Relaxed structures from a DFT study of the reaction Cu(Me-amd)* → Cu(CH3NC(CH3)NCH2)* + H* on Al-terminated θ-CuAl2(001) precovered with 2.2 Me-amd per nm²

They can include metastable forms and reference structures, such as a clean host or a free molecule. Learned potentials proposed many of the starting structures, and made any amorphous part.

A slab (Al80C16Cu30H36N8), relaxed in rev-vdW-DF2 with the first 60 atoms held:
170
Lattice="13.5152 0 0 0 13.5152 0 0 0 25" pbc="T T F"
Al 2.275 0.068 6
Al 5.474 0.428 6
Al 13.447 2.275 6
Al 3.131 2.635 6
Al 7.681 2.771 6
Al 10.88 3.131 6
Al 5.338 4.978 6
Al 8.537 5.338 6
Al 13.087 5.474 6
Al 2.771 5.834 6
Al 10.744 7.681 6
Al 0.428 8.041 6
Al 4.978 8.177 6
Al 8.177 8.537 6
Al 2.635 10.384 6
Al 5.834 10.744 6
Al 10.384 10.88 6
Al 0.068 11.24 6
Al 8.041 13.087 6
Al 11.24 13.447 6
Cu 0 0 7.218
Cu 9.461 1.352 7.218
Cu 5.406 2.703 7.218
Cu 1.352 4.055 7.218
Cu 10.812 5.406 7.218
Cu 6.758 6.758 7.218
Cu 2.703 8.109 7.218
Cu 12.164 9.461 7.218
Cu 8.109 10.812 7.218
Cu 4.055 12.164 7.218
Al 3.987 0.924 8.435
Al 7.186 1.284 8.435
Al 11.736 1.419 8.435
Al 1.419 1.779 8.435
Al 9.393 3.627 8.435
Al 12.591 3.987 8.435
Al 3.627 4.122 8.435
Al 6.826 4.482 8.435
Al 1.284 6.33 8.435
Al 4.482 6.69 8.435
Al 9.033 6.826 8.435
Al 12.232 7.186 8.435
Al 6.69 9.033 8.435
Al 9.889 9.393 8.435
Al 0.924 9.529 8.435
Al 4.122 9.889 8.435
Al 12.096 11.736 8.435
Al 1.779 12.096 8.435
Al 6.33 12.232 8.435
Al 9.529 12.591 8.435
Cu 0 0 9.653
Cu 9.461 1.352 9.653
Cu 5.406 2.703 9.653
Cu 1.352 4.055 9.653
Cu 10.812 5.406 9.653
Cu 6.758 6.758 9.653
Cu 2.703 8.109 9.653
Cu 12.164 9.461 9.653
Cu 8.109 10.812 9.653
Cu 4.055 12.164 9.653
Al 2.269 0.045 10.823
Al 13.437 2.262 10.824
Al 3.138 2.581 10.761
Al 7.711 2.788 10.776
Al 10.896 3.124 10.819
Al 5.332 4.984 10.821
Al 8.541 5.312 10.789
Al 13.114 5.477 10.766
Al 2.784 5.834 10.822
Al 0.439 8.031 10.789
Al 4.956 8.165 10.837
Al 8.193 8.523 10.799
Al 2.593 10.395 10.842
Al 5.801 10.741 10.835
Al 10.382 10.911 10.798
Al 7.992 13.102 10.765
Al 5.463 0.419 10.855
Al 10.746 7.669 10.852
Al 0.091 11.231 10.882
Al 11.255 13.463 10.855
Cu 9.506 1.366 12.091
Cu 5.444 2.685 12.111
Cu 1.377 4.047 12.116
Cu 10.812 5.377 12.147
Cu 2.676 8.091 12.142
Cu 12.162 9.412 12.133
Cu 8.044 10.827 12.131
Cu 13.501 0.017 12.195
Cu 6.715 6.71 12.161
Cu 4.037 12.189 12.152
Al 3.71 4.198 12.942
Al 12.544 7.023 12.946
Al 7.235 1.193 12.986
Al 1.719 1.713 12.992
Al 12.597 3.831 12.975
Al 7.117 4.369 13.015
Al 6.579 9.033 12.983
Al 11.937 11.719 13.02
Al 9.042 6.866 13.06
Al 9.854 9.372 13.08
Al 4.099 9.89 13.081
Al 9.447 12.602 13.088
Al 0.878 9.456 13.218
Al 1.784 12.107 13.218
Al 11.675 1.336 13.342
Al 4.473 6.769 13.308
Al 6.276 12.183 13.294
Al 4.283 0.838 13.384
Al 9.666 3.475 13.397
Al 1.6 6.224 13.392
N 0.772 9.723 15.174
N 1.643 11.903 15.186
N 6.07 12.225 15.246
N 4.913 0.745 15.257
N 11.307 1.254 15.267
H 4.297 2.745 15.3
N 10.013 3.207 15.311
H 0.37 4.825 15.336
N 2.095 6.011 15.286
N 4.284 6.849 15.262
H 6.308 7.371 15.328
H 13.161 7.963 15.289
H 7.283 10.523 15.313
H 2.171 0.403 15.356
H 12.68 13.201 15.383
H 9.303 5.165 15.505
C 1.208 10.809 15.827
C 10.576 2.159 15.932
C 3.211 6.399 15.926
C 5.544 13.266 15.905
C 11.947 0.185 16.034
C 4.59 1.957 16.014
C 1.1 5.246 16.045
C 5.479 7.203 16.031
C 0.098 8.696 15.973
C 6.782 11.203 16.016
C 2.02 13.05 16.014
C 9.462 4.282 16.142
H 11.226 12.929 16.363
H 5.455 2.339 16.582
H 8.48 4.023 16.58
H 1.553 4.399 16.588
H 0.799 8.141 16.62
H 5.341 8.135 16.609
H 12.804 9.118 16.592
H 6.096 10.594 16.632
H 2.965 12.879 16.558
H 3.741 1.814 16.71
H 5.79 6.4 16.721
H 7.561 11.632 16.67
H 1.235 13.317 16.74
H 0.533 5.866 16.763
H 12.486 0.571 16.916
H 10.151 4.576 16.95
C 1.192 10.814 17.34
C 10.395 1.997 17.425
C 3.282 6.271 17.431
C 5.725 13.351 17.403
H 6.715 0.263 17.645
H 10.312 0.937 17.693
H 3.785 5.33 17.716
H 1.229 9.8 17.748
H 0.274 11.294 17.719
H 2.043 11.378 17.739
H 9.496 2.512 17.777
H 4.966 0.47 17.872
H 2.287 6.267 17.887
H 3.861 7.093 17.87
H 5.679 12.358 17.865
H 11.257 2.409 17.978
